Formula & Symmetry & System & Method & Remark & Result \\
\hline
cubic diamond (carbon) & - & point defect $\mathrm{Mo_{C}}$, charge 0, spin 1, about Td symmetry, nucleus: C with 3 C at 1.50 Å and 1 Mo at 1.86 Å, 1.86 Å from the atom with the most spin, mean of 4 alike & r2SCAN on HSE06 geometries & in a test radical the isotropic part was over 25% off the all-electron value & isotropic ¹³C hyperfine coupling constant -12.2 MHz; anisotropic ¹³C HFC A$_{aniso}$ (A∥ = A$_{iso}$ + 2A_aniso) 0.40 MHz \\
amorphous In-Ga-Zn oxide (In:Ga:Zn = 4:1:1) & - & O atom (bonded to 2 In and 1 Zn; 3.10 Å from the defect) at an O vacancy (charge 0; the missing O was bonded to 3 In and 1 Zn; nearest metals In at 1.9 Å, In at 2.2 Å, Zn at 2.5 Å, In at 2.6 Å and Ga at 3.2 Å) & HSE06 on r2SCAN geometries & such values missed their lab check; a learned potential made the glass & C_Q (e²qQ/h) of ¹⁷O 5.60 MHz \\
bond-breaking step that turns adsorbed C$_2$H$_5$ into adsorbed C$_2$H$_4$ plus hydrogen adatom on Al/Ru-terminated RuAl(110) & - & - & r2SCAN+rVV10//rev-vdW-DF2 & not checked against measurements; the slab's lower magnetic state isn't used & energy of reaction with all species adsorbed separately -0.48 eV \\
gas-phase ion-pair formation e⁻ + CoH(cod) → Co(cod)⁺ + H⁻ + e⁻ & - & cod: 1,5-cyclooctadiene & r2SCAN-D4//ωB97X-D3(BJ) & not checked against measurements; a ground state's spin is unsure & thermochemical threshold at 0 K 7.46 eV \\
otherwise clean germanium (001)-(2×1) surface & - & reaction Al(CH3)2* → AlCH3* + CH3* (decomposition of an adsorbed fragment; the group's CH3 moves to a surface Ge atom that is three or more bonds from its site, and its Al atom bonds to a surface Ge atom that is bonded to its site) at neighbouring atoms of two dimers in one row (Ge-Al(CH3)2 and Ge-CH3), slab model with a 2.56 nm² lateral cell & HSE06-D3(BJ)//r2SCAN+rVV10 & not checked against measurements; the initial surface has a lower form; the surface rearranged as it relaxed & reaction energy for forming the product at the most favourable site found -0.52 eV \\
CHCHCHCHCHCHO* dissociation to CHCHCCHCHCHO* + H* at the (100) surface of rhodium & - & - & optB88-vdW//rev-vdW-DF2 & not checked against measurements & energy of reaction with all species adsorbed separately -0.03 eV \\
one Au adatom at the triangular-microfaceted B step of the Re(0001) surface & - & - & RPBE & the same calculation in r2SCAN+rVV10 missed its lab check on metal adatoms & adatom adsorption energy at the lower step edge, referenced to the isolated atom (negative if bound) -3.111 eV \\
CH$_3$OH* decomposition to CH$_2$OH* + H* over Ru(10$\bar{1}$5) in the presence of coadsorbed ethylcyclopentadienyl (EtCp) at 1.8 nm⁻² & - & slab area 1.69 × 10⁻¹⁴ cm² per cell & optB88-vdW//rev-vdW-DF2 & the same calculation in rev-vdW-DF2 missed its lab check on clean surfaces' barriers; the clean surface's cell may differ in width & ΔE$_{TS}$ relative to the clean surface (gas-phase reference for both) 0.36 eV \\
subsurface interstitial H under the Si/Ti-terminated Ti5Si3(0001) surface & - & 2.1 H atoms/nm², most stable site up to 2.15 Å deep & rev-vdW-DF2 & - & maximum relaxation distance of any host atom 0.04 Å; energy cost of distorting the host lattice 0.01 eV \\
interstitial H near the interface of HfO2 on Si(001) & - & 0.2 Å into the Si from interface 1, the upper (001) face of Si against HfO2, bonded to 1 O at charge +1, bonded to 2 Hf at charge -1 & TASK & one site in one model; shallow levels aren't counted; its depth differs with its charge & charge state stable for all Fermi levels in the Si band gap 1 e \\
gaseous MoO(CH3CH(CH3)O)F3 & - & - & ωB97X-D3(BJ) & - & μ$_{tot}$ 4.55 D \\
aqueous cleavage of the Si-Si bond of SiH(OH)-SiH2 in the ring SiH(OH)(SiH2)5 (a cluster model of amorphous silicon) by water & - & direct reaction in pure water with 3 more waters included explicitly, no intermediate adduct & ωB97M-V/SMD//B3LYP-D4 & this method missed its lab check & Gibbs energy change ΔG for forming the prereaction complex from the separated reactants at 25 °C 13.0 kJ mol⁻¹; first-step activation free energy measured from the separated reactants (Si–O formation with Si–Si scission and H transfer, 25 °C) 88.5 kJ mol⁻¹; free energy at 25 °C of the bond-cleaved intermediate with a new group on the centre, relative to the isolated reactants 75.2 kJ mol⁻¹; ΔG‡ of TS2 (2 H transfers) measured from the separated reactants at 25 °C 78.8 kJ mol⁻¹; relative free energy of the product complex (PC) at 25 °C, with the sum of the isolated reactants set to zero -76.5 kJ mol⁻¹ \\
monoclinic HfO$_2$(001) film on an amorphous SiO$_2$ substrate & - & O atom (bonded to 2 Si at 1.75 Å and 1 Hf at 2.19 Å; 4.4 Å from the defect's centre; 0.3 Å into the amorphous SiO2 from the interface) at an O vacancy (charge +2; 1.9 Å into the amorphous SiO2 from the interface) in a stack & HSE06 ΔSCF & atoms' shifts narrowly missed their lab check; one small model of the interface; includes a wider rearrangement of the stack; includes this model's interface dipole & O 1s core-electron binding energy (CEBE) minus its mean inside the monoclinic HfO$_2$ without the defect 3.18 eV \\
HfZrO4 & Pc & La on Zr's site next to a vacancy of O, polar orthorhombic phase, Hf and Zr in alternate (001) planes, charge -1, on the O site with 2 Zr at 2.04 to 2.16 Å and 1 Hf at 2.13 Å, atom: Zr with 6 O at 2.03 to 2.27 Å, 2.2 Å from the defect & PBEsol ΔSCF on r2SCAN geometries & such values missed their lab check, which had only other elements & Zr 3d core-level binding energy shift from the defect-free crystal -1.13 eV \\
layered hexagonal phase of AlN containing zinc at 8.33% and titanium at 8.33% of the cation sites, constrained to stay flat & - & ε$_{xx}$ = ε$_{yy}$ = -3% referred to the wurtzite phase's (0001) plane, one SQS realization, Al$_{40}$Zn$_4$Ti$_4$N$_{48}$ & HSE06 on r2SCAN+rVV10 geometries & not checked against measurements & valence-band edge referenced to that of the wurtzite film, with anion-site alignment 1.02 eV; conduction-band edge referenced to that of the wurtzite film, with anion-site alignment 0.57 eV \\
amorphous In-Ga-Zn oxide (In:Ga:Zn = 1:4:1) & - & O atom (bonded to 1 In and 2 Ga; 3.86 Å from the defect) at interstitial H (charge +1; as a hydroxyl; nearest metals Ga at 2.4 Å, Ga at 2.4 Å, Ga at 2.8 Å, Zn at 3.0 Å and Ga at 3.1 Å) & r2SCAN & not checked against measurements; a learned potential made the glass; without the cell's charged background, about 0.2 eV higher per unit of positive charge; with the core hole its sign may differ & O 1s XPS binding energy shift (initial-state approximation) referenced to the mean of all O sites in the defect-free film -0.11 eV; O 1s binding energy shift in the initial-state approximation, relative to the same atom without the defect 0.11 eV \\
4H-carborundum & - & point defect $\mathrm{Zn_{Si}}$, hexagonal Si site, spin moment 3 μB in charge state +1 and 2 μB in charge state 0 & DD-r2SCAN & the spin is unsure & mass-weighted displacement ΔQ between charge states +1 and 0 1.02 amu^½ Å; maximum displacement of any atom between the q = +1 and q = 0 geometries 0.10 Å \\
titanium disilicide (TiSi$_2$) & Cmcm, #63 & point defect $\mathrm{Nb_{Ti}}$ & optB86b-vdW on r2SCAN geometries & not checked against measurements & heat of solution of niobium (references: bulk Nb and bulk Ti) 0.44 eV \\
copper (Cu) & Fm$\bar{3}$m, #225 & pair of substitutional Zr and F atoms on the Cu sublattice, supercell with 108 lattice sites & r2SCAN & this method missed its lab check on indium's pairs in Cu and Ag; the interaction reaches far, so further shells and periodic images may matter & maximum binding energy among the configurations examined (attraction positive) 0.987 eV \\
alpha-quartz silicon dioxide & P3$_2$21, #154 & $\mathrm{S_{O}}$-$\mathrm{V_{O}}$ pair, charge -1, spin 1/2, about C1 symmetry, nucleus: O with 2 Si at 1.60 to 1.62 Å, 3.17 Å from the atom with the most spin & r2SCAN on HSE06 geometries & a lower, rearranged state exists; in a test radical the isotropic part was over 25% off the all-electron value & ¹⁷O isotropic hyperfine coupling constant -22.7 MHz; anisotropic part b of the ¹⁷O hyperfine interaction (A∥ = a$_{iso}$ + 2b) -1.75 MHz \\
a Ge dangling bond (backed by three Ge) near the interface of HfO2 on Ge(001) & - & 0.7 Å into the Ge from interface 2, the lower (001) face of Ge against HfO2, total charge 0, reaction: among the atoms of Ge• + HCl, a step that breaks Ge-Ge, Hf-O and O-H and forms Ge-H and Hf-Cl & r2SCAN & one path at one site in one model; the start was held apart, and is no minimum; not checked against measurements & energy of the initial state with respect to the neutral dangling bond plus free HCl -1.43 eV \\
otherwise clean GaP(001) 2×4 surface with mixed dimers & - & reaction AsH2C(CH3)3(g) + CH3* → AsHC(CH3)3* + CH4(g) (exchange with a surface group; the molecule's H atom bonds to the surface group's C atom, and the rest of the molecule stays on the surface) at a surface Ga atom, a neighbouring P is H-terminated, 2.36 nm² supercell & r2SCAN+rVV10 & its k-points omit Γ, so the gap may be too wide & calculated pre-reaction bandgap of the thin slab with surface states included 1.47 eV; calculated thin-slab E$_g$ at the TS including surface states 1.35 eV; calculated thin-slab band gap including surface states after the reaction and removal of any gaseous product 1.38 eV \\
amorphous In-Ga-Zn oxide (In:Ga:Zn = 2:1:1) & - & O atom (bonded to 1 Ga and 2 Zn; 3.11 Å from the defect) at an O vacancy holding one H (charge -1; as H on metal; the missing O was bonded to 1 In, 1 Ga and 1 Zn; nearest metals Ga at 1.5 Å, In at 1.9 Å, Zn at 2.4 Å, Ga at 3.4 Å and Ga at 3.6 Å) & r2SCAN & such values missed their lab check; a learned potential made the glass; it may ionize in a larger cell; metals trap two of the electrons, and in HSE06 such forms are almost never as stable as charge +1 & C_Q (e²qQ/h) of ¹⁷O 4.20 MHz; EFG asymmetry parameter η 0.65 \\
C in place of O with additional H near the interface of amorphous SiO$_2$ atop amorphous InGaZnO$_4$ in model 2 & - & distance from interface 1 into the amorphous InGaZnO$_4$: 6.6 Å & HSE06 & one site in one model; includes a wider rearrangement of the stack; an unsure charge correction; the passivant doesn't stay bonded at the defect; its depth differs with its charge; not checked against measurements & passivation reaction energy at the midgap Fermi level of amorphous InGaZnO$_4$, chemical potential set by H$_2$ molecules (negative if exothermic) -2.03 eV \\